First-principles data

ωB97M-V//ωB97X-D3(BJ) predicts that the gas-phase dissociative electron attachment e⁻ + styrene → Ph + C2H3⁻ (remark: not checked against measurements) has a minimum energy thermochemically required for the reaction at 0 K of 4.24 eV. DFT (r2SCAN) predicts that a single Cl-for-O substitution in an amorphous InGaZnO4 model obtained by cooling at 270 K ps⁻¹ (charge -1, as a chloride ion, with two electrons trapped near it, with Cl bonded to Ga at 2.22 Å, Zn at 2.44 Å, In at 2.67 Å) (remark: a learned potential made the glass; in a larger cell the conduction band may take its electrons) has a highest harmonic LVM wavenumber of the defect in a rigid host of 316 cm⁻¹ and a Bader charge q_Bader of that Cl of -0.58 e. r2SCAN+rVV10 predicts that a Pbcn ZrO2 (110) slab in vacuum (2 cation layers) (indexed on a 5.0 × 5.6 × 5.2 Å cell, bare, held to its symmetry) (remark: not checked against measurements) has a parent bulk phase energy with the monoclinic (P21/c) bulk set to zero of 142.5 meV per cation. a collision-limit estimate on ωB97M-V//PBE0-D3(BJ) predicts that the gas-phase reaction SnH2Br2 → SnH2Br + Br (remark: not checked against measurements) has a common logarithm of an upper bound on the high-pressure-limit rate constant in s⁻¹ at 200 °C of -17.8, a common logarithm of an upper bound on the high-pressure-limit rate constant in s⁻¹ at 300 °C of -11.8 and a common logarithm of an upper bound on the high-pressure-limit rate constant in s⁻¹ at 400 °C of -7.5. r2SCAN+rVV10 gives a surface Ru atom (bonded to 2 H and 9 Ru, and to Cl of the adsorbate; level with the adsorbate-free surface's top heavy atom; one of 3 alike) beside reacted Cl2 (split into 2 × Cl (on Ru)) on Ru(0001), with a full layer of H in fcc hollows (coverage 0.99 per nm²) (remark: other products may be lower) a Ru–H bond length of 1.89 Å, a minimum Ru–Ru bond length of 2.61 Å, a longest Ru–Ru bond length of 2.77 Å and a Ru–Cl(ads) bond length of 2.46 Å. transition-state theory on r2SCAN+rVV10 gives the etch step (*N)2(*NH)Si(NH2) + HF(g) → (*N)(*NH)SiF(NH2) + *NH (HF breaking the Si-N back bond (to *N)) on β-Si3N4(0001) terminated with 6.0 NH2/nm² and 6.0 NH/nm² (1.50 nm² cell) (remark: this method missed its lab check on barriers; a higher saddle may lie on the way) a log10 of the reaction rate per free site (s⁻¹) from the gas at 1 Torr and 250 °C of -8.5, a log10 of the reaction rate per free site (s⁻¹) from the gas at 1 Torr and 600 °C of -4.1, a base-10 logarithm of the forward rate constant in s⁻¹ at 25 °C, with the adsorbed state as the initial state of -19.5, a base-10 logarithm of the forward rate constant in s⁻¹ at 250 °C, with the adsorbed state as the initial state of -5.8 and a base-10 logarithm of the forward rate constant in s⁻¹ at 600 °C, with the adsorbed state as the initial state of 1.5. RPBE//r2SCAN+rVV10 gives the reaction O-Hf(C5H5)(NMe2)2* + NH3 → O-Hf(NH2)(NMe2)2* + CpH (co-reactant's ligand exchange; following O-H* + HfCp(NMe2)3 → O-Hf(C5H5)(NMe2)2* + HNMe2; the grafted Hf is bonded to one O of the surface) on α-cristobalite SiO2(101) with 4.9 single silanols per nm² (1.63 nm² cell) (remark: r2SCAN+rVV10 missed its lab check on barriers; a barrierless path may exist; a higher saddle may lie on the way) a transition-state energy relative to the adsorbed state of 1.41 eV, a TS energy vs. separated reactants of 1.08 eV, a reverse reaction barrier relative to the adsorbed product state of 0.57 eV and an effective energy barrier including the desorption step (largest climb from any state to any later state) of 1.41 eV. DFT (r2SCAN) predicts that LiTaO3 [R3c] (LiNbO3-type structure, in tension along [2-1-10], other stresses relaxed) has a lowest phonon frequency at 7.5% tensile strain (small-supercell wavevectors, translational modes excluded, negative if imaginary) of 2.82 THz. r2SCAN+rVV10 gives HfO2 (polar orthorhombic Pca2₁) doped with Al on 6.25% of the cation sublattice and charge-balanced by vacancies on 1.56% of O sites ((111) film at +1% biaxial strain, one quasi-random Hf30Al2O63 cell, single domain, axis 1 the long one and 3 along the polarization as counted from fluorite) (remark: not checked against measurements) an elastic modulus C11 of 314 GPa, an elastic modulus C22 of 386 GPa, an elastic modulus C33 of 402 GPa, an elastic modulus C23 of 128 GPa, an elastic modulus C13 of 90 GPa and an elastic modulus C12 of 115 GPa. HISS predicts that trivalent Ge center back-bonded to two Ge atoms and one O atom near the Ge(001)/SiO2 interface (0.6 Å into the Ge from interface 1, total charge 0, reaction: Ge-H → bare Ge + H in a nearby bond) (remark: one path at one site in one model; not checked against measurements) has a forward activation energy of 2.21 eV, an activation energy of the reverse reaction of 0.68 eV and a reaction energy of 1.53 eV. DFT (PBEsol) predicts that wurtzite AlN alloyed with Lu at 8.33% of the cation sites ((0001) film at +2% biaxial strain, one quasi-random Al44Lu4N48 cell, single domain) (remark: not checked against measurements) has an e33 of 2.27 C m⁻², an e31 of -0.60 C m⁻², an e15 of -0.20 C m⁻² and an e31,f of -1.60 C m⁻². r2SCAN on HSE06 geometries gives a native O interstitial in sapphire (Al2O3) (charge +2, spin 1, about C1 symmetry, nucleus: Al with 6 O at 1.77 to 1.94 Å, 1.87 Å from the atom with the most spin) (remark: a lower, rearranged state exists; the ground state is unsure; the isotropic part lacks core polarization) a ²⁷Al Fermi contact coupling A_iso of -8.99 MHz and a ²⁷Al anisotropic hyperfine constant b (A∥ = a + 2b) of 1.52 MHz. ωB97M-V//ωB97X-D3(BJ) gives an intermediate of the gas-phase ligand exchange Ru(EtCp)2 + AlH3 → RuH(EtCp) + AlH2(EtCp) (singlet, with both the old and the new bonds) (remark: not checked against measurements) a relative enthalpy ΔH at 298 K (isolated reactants taken as zero) of -20.0 kJ mol⁻¹. r2SCAN+rVV10//rev-vdW-DF2 predicts that the reaction Ti(N(CH3)2)3(NH2)(Cp)* → Ti(N(CH3)2)3Cp(NH)* + H* on N/Ti-terminated TiN(100) (remark: the same calculation in rev-vdW-DF2 missed its lab check) has an activation energy from the adsorbed reactant of 1.08 eV. hybrid DFT (HSE06) predicts that InPt2Y [#194] (r2SCAN structure) has a ballistic conductance per unit area across the (0001) plane of 0.446 ×10¹⁵ S/m², a ballistic conductance per unit area across the (10-10) plane of 0.611 ×10¹⁵ S/m², a ballistic conductance per unit area across the (11-20) plane of 0.599 ×10¹⁵ S/m² and a ballistic conductance per unit area across the (10-11) plane of 0.598 ×10¹⁵ S/m². r2SCAN+rVV10 predicts that a zero-bias junction of w-Al0.67Sc0.33N(0001) with Al-terminated RuAl(001) on both sides (8 cation planes thick, ordered alloy with zigzag chains of the rarer cation, CsCl-type RuAl strained to fit the film, abrupt single-domain model, at the interface that the polarization points toward) (remark: not checked against measurements; the electrode is strained by up to 5.5%) has a distance between the film's outermost cation plane and the first electrode plane of 2.48 Å, a buckling of the first electrode layer of 0.17 Å, an areal Bader charge density of the nearer half of the electrode of -1.76 e/nm², an average Bader charge of the film's outermost N atoms of -2.24 e and a furthest extent of the film's nitrogen beyond its last cation layer towards the electrode of -0.34 Å.